First-principles data

LiSCN (Pnma)
functional: HSE06 hybrid DFT
calculated bandgap energy: 4.68 eV

Mg2InCr3S8 (R-3m)
functional: r2SCAN shifted to the HSE06 gap
refractive index for 589 nm light polarised normal to the c axis: 2.80
index of refraction along c at a wavelength of 589 nm: 2.72

V6Mo5Pt (Immm)
functional: r2SCAN meta-GGA
width of the photon-energy range with hyperbolic dispersion: 0.00 eV
average interband contribution to Im(ε) in the 800–2500 nm range: 69

AlH3 (Pnnm)
functional: r2SCAN meta-GGA
average Bader charge of Al: 2.37 e
average Bader charge of H: -0.79 e

tetragonal ZrRh₂Ag (#123)
functional: r2SCAN meta-GGA
EFG tensor eigenvalue Vzz for Zr: -1.36 ×10²¹ V/m²
electric field gradient asymmetry η at the zirconium nucleus: 0.00
magnitude of CQ(Zr): 5.79 MHz
highest nuclear quadrupole resonance frequency of zirconium: 1.74 MHz
EFG tensor eigenvalue Vzz for Rh: -6.91 ×10²¹ V/m²
electric field gradient asymmetry η at the rhodium nucleus: 0.38

orthorhombic TiP₂S₆ (#43)
functional: r2SCAN meta-GGA
average Bader charge of Ti: 1.88 e
average Bader charge of P: 1.36 e
average Bader charge of S: -0.77 e

monoclinic KSr₂PuO₆ (#14)
functional: r2SCAN+U
calculated bandgap energy: 2.30 eV

orthorhombic SrCaZnSbAs (#36)
functional: r2SCAN+rVV10 shifted to the HSE06 gap
refractive index extrapolated to infinite wavelength: 3.05
optical dielectric constant: 9.28
n(589 nm): 3.86
Δn(λ → ∞): 0.226
Δn at 589 nm: 0.420
E_onset (direct absorption, α = 1/μm): 1.84 eV